Computed values

hexagonal scandium ruthenium telluride Sc$_{6}$RuTe$_{2}$ [P$\bar{6}$2m, No. 189], (11$\bar{2}$0) surface by r2SCAN+rVV10 -> surface energy γ 1.11 J/m2
orthorhombic Ba1 Cu1 S2 Tb1 Te1 [Pnma, No. 62], (100) surface by r²SCAN -> surface energy γ 0.55 J/m2
KSrSc6Au8Ge8 [P3m1], (0001) surface by r²SCAN -> surface energy γ 0.46 J/m2
hexagonal platinum silver gold boride Pt$_{3}$Ag$_{2}$Au$_{3}$B [P$\bar{6}$2m, No. 189], (10$\bar{1}$0) surface by r²SCAN -> surface energy γ 0.74 J/m2
triclinic Al4 B1 F1 Ga1 H1 Na8 O26 Si6 [P1, No. 1], (101) surface by r²SCAN -> surface energy γ 1.07 J/m2
monoclinic Hf2 O2 S1 Se1 [P2$_{1}$, No. 4], (111) surface by r²SCAN -> surface energy γ 0.78 J/m2
monoclinic Ag2 In2 S6 Si1 [Cc, No. 9], (11$\bar{1}$) surface by r2SCAN+rVV10 -> surface energy γ 0.53 J/m2
rock salt PbSe [Fm$\bar{3}$m, No. 225], (100) surface by r²SCAN -> surface energy γ 0.25 J/m2
trigonal nickel oxide Ni$_{4}$O$_{7}$ [P3m1, No. 156], (11$\bar{2}$0) surface by r²SCAN -> surface energy γ 1.48 J/m2
tetragonal As4 Ge1 Si1 Zn2 [I$\bar{4}$, No. 82], (102) surface by r²SCAN -> surface energy γ 0.78 J/m2
triclinic cesium zinc indium selenide Cs$_{7}$Zn$_{12}$InSe$_{16}$ [P1, No. 1], (110) surface by r2SCAN+rVV10 -> surface energy γ 0.42 J/m2
Sr3CuZn2Si3 [Cmcm], (302) surface by r²SCAN -> surface energy γ 0.96 J/m2
α-Zr, (10$\bar{1}$2) surface by r²SCAN -> surface energy γ 1.84 J/m2; vs observed: Zr (α (hcp), P63/mmc): mean surface energy = 1.9 J/m²
rhombohedral Cd4 F12 Mg4 O3 [R3m, No. 160], (20$\bar{2}$5) surface by r2SCAN+rVV10 (remark: perhaps lowered by a distortion) -> surface energy γ 0.85 J/m2
monoclinic calcium aluminum oxide Ca$_{2}$Al$_{6}$O$_{11}$ [C2/m, No. 12], (601) surface by r²SCAN -> surface energy γ 1.30 J/m2
monoclinic Ba1 Cs1 Si1 Te3 [C2/m, No. 12], (001) surface by r²SCAN (remark: may be polar) -> surface energy γ 0.53 J/m2
CaTiN2 [Pmmn], (001) surface by r²SCAN -> surface energy γ 1.07 J/m2
tetragonal barium palladium carbide Ba$_{2}$PdC$_{4}$ [I4/mmm, No. 139], (110) surface by r²SCAN -> surface energy γ 0.38 J/m2
tetragonal strontium lead molybdenum oxide SrPbMo$_{2}$O$_{8}$ [I$\bar{4}$, No. 82], (001) surface by r2SCAN+rVV10 -> surface energy γ 0.58 J/m2
trigonal sodium lithium antimonide Na$_{3}$Li$_{3}$Sb$_{2}$ [P3m1, No. 156], (10$\bar{1}$0) surface by r2SCAN+rVV10 -> surface energy γ 0.43 J/m2
tetragonal barium copper oxide BaCu$_{4}$O$_{4}$ [P4/nbm, No. 125], (221) surface by r²SCAN -> surface energy γ 0.48 J/m2
monoclinic strontium magnesium tantalum oxide Sr$_{3}$MgTa$_{2}$O$_{9}$ [P2$_{1}$/c, No. 14], (10$\bar{1}$) surface by r²SCAN -> surface energy γ 1.29 J/m2
Hf3N [P6322], (10-10) surface by r²SCAN -> surface energy γ 2.31 J/m2
tetragonal copper indium hafnium sulfide CuInHfS$_{4}$ [P4$_{1}$22, No. 91], (001) surface by r2SCAN+rVV10 -> surface energy γ 0.67 J/m2